Simulation summary

Q: What does r2SCAN give for Li3Ga3Ge in P-4m2?
A: The G is 44 GPa and the elastic modulus is 102 GPa.

Task: estimate the r2SCAN result for CsCu3Se3 in Pm-3n, No. 223.
Answer: G 19 GPa and elastic modulus 51 GPa